Simulation summary

We ran PBEsol ΔSCF on r²SCAN geometries on W at the Ga position (W_Ga) in GaAs (charge -1, atom: As with 1 W at 2.43 Å and 3 Ga at 2.46 Å, 2.4 Å from the defect) (remark: such values missed their lab check; one k-point can split like atoms by about 0.3 eV) and found that its core-level As 3d binding-energy shift (relative to the perfect crystal) is -0.50 eV.